| Formula | System | Method | Isotropic ¹¹B hyperfine coupling constant [MHz] | A_dip(¹¹B) (A∥ = A_iso + 2A_dip) [MHz] | ¹¹B quadrupolar coupling constant CQ [MHz] | net spin within the atom's Voronoi cell [electrons] |
|---|---|---|---|---|---|---|
| cubic boron nitride | interstitial H atom (H_i), charge 0, spin 1/2, about C3v symmetry, nucleus: B with 4 N at 1.56 to 1.58 Å, 2.59 Å from the atom with the most spin, mean of 6 alike | PBEsol on HSE06 geometries | 3.29 | 0.84 | -0.13 | 0.009 |